W3TiSi8 (P4/mmm) | optB88-vdW | density of states within about 0.4 eV of the Fermi energy 0.227 states/eV per atom
Nb3WO8 (Pm-3m), +2.4% uniaxial strain along [111] | LDA | density of states within about 0.4 eV of the Fermi energy 1.074 states/eV per atom | total energy per atom referenced to zero strain 2.555 meV per atom | uniaxial tensile stress (negative in compression) 4.262 GPa
Nb4C2SeSTe2 (Cm) | vdW-DF2 | density of states within about 0.4 eV of the Fermi energy 0.323 states/eV per atom | energy of mixing ΔE_mix (reference states: Nb₂CSTe and Nb₂CSeTe, both in space group P3m1) 0.211 meV per atom
fluorite-type PtAl2 (Fm-3m) | r2SCAN (remark: doubtful) | density of states within about 0.4 eV of the Fermi energy 0.328 states/eV per atom
silver indium tin antimonide Ag₂InSnSb₂ (Cm, monoclinic) | optB88-vdW (remark: doubtful: the k-mesh, or the interpolation on it, may be too coarse) | density of states within about 0.4 eV of the Fermi energy 0.407 states/eV per atom
WSe₃ (tungsten triselenide) (Imma, orthorhombic) | PBEsol | density of states within about 0.4 eV of the Fermi energy 0.536 states/eV per atom | largest normal-mode wavenumber at the simulation cell's Brillouin-zone center 294.1 cm⁻¹
nickel indium antimonide Ni₉InSb₂ (P3̄m1, trigonal) | BEEF-vdW | density of states within about 0.4 eV of the Fermi energy 0.740 states/eV per atom | energy of mixing ΔE_mix (reference states: Ni₃In and Ni₃Sb, both in space group Pm3̄m) -28.35 meV per atom
Pt-Cu compound PtCu₅ (P2/m, monoclinic) | N12 | density of states within about 0.4 eV of the Fermi energy 0.295 states/eV per atom